Calculated properties

Formula & Symmetry & Case & Theory & Shortest Ar-Ti interatomic distance [Å] & Shortest Ar-Al interatomic distance [Å] & Ar offset from the closest perfect-lattice Al position (a vacancy) [Å] \\
\hline
AlCTi$_2$ & P6$_3$/mmc, no. 194 & one Ar atom captured by the Ti monovacancy, 5 Ti and 7 Al neighbouring Ar, after migration of one Al from its own sublattice to that of Ti & r2SCAN & 2.59 & 3.30 & 0.43 \\